Simulation summary

Formula  Space group  expt.  Functional  Result
Ru5Rh  Cm, no. 8  -  PBEsol  density 12.62 g/cm³; energy above competing phases 6 meV/atom; states at Fermi level 0.83 per eV per atom
Sr2Ti2O5  P4/mmm, no. 123  -  r2SCAN  density 4.96 g/cm³; energy above competing phases 61 meV/atom; cohesive energy 6.20 eV/atom; states at Fermi level 0.19 per eV per atom
Hg7Cd8AuTe8Se8  P1, no. 1  -  r2SCAN+rVV10  density 6.90 g/cm³; energy above competing phases 62 meV/atom; cohesive energy 2.29 eV/atom; states at Fermi level 0.22 per eV per atom
CaMg6Hf(BO3)6  R-3, no. 148  -  r2SCAN  density 3.34 g/cm³; energy above competing phases 105 meV/atom; cohesive energy 6.22 eV/atom
Ba3P4  Fdd2, no. 43  -  r2SCAN  density 4.18 g/cm³; energy above competing phases -34 meV/atom; cohesive energy 3.98 eV/atom
RuRh4  I4/m  -  r2SCAN  density 12.46 g/cm³; energy above competing phases 19 meV/atom; cohesive energy 5.60 eV/atom; states at Fermi level 1.22 per eV per atom
Sr4InO5  I4, no. 79  -  r2SCAN  density 5.39 g/cm³; energy above competing phases 125 meV/atom; cohesive energy 4.96 eV/atom; states at Fermi level 0.14 per eV per atom
ordered CuGa0.5Al0.5Te2  I-4, no. 82  -  r2SCAN+rVV10  density 5.64 g/cm³; energy above competing phases 1 meV/atom; cohesive energy 3.47 eV/atom
Ti2Al4C5  R-3m, no. 166  -  r2SCAN  density 3.64 g/cm³; energy above competing phases 74 meV/atom; cohesive energy 6.04 eV/atom; states at Fermi level 0.18 per eV per atom
Ca2MgTeO6  C2/m, no. 12  -  r2SCAN  density 4.65 g/cm³; energy above competing phases 19 meV/atom; cohesive energy 5.05 eV/atom
Sc2Rh  I4/mmm, no. 139  -  r2SCAN  density 5.51 g/cm³; cohesive energy 5.17 eV/atom; states at Fermi level 0.726 per eV per atom
hardystonite (Ca2ZnSi2O7)  -  density = 3.4 g/cm³ (hardystonite)  r2SCAN+rVV10  density 3.46 g/cm³; energy above competing phases 5 meV/atom; cohesive energy 5.99 eV/atom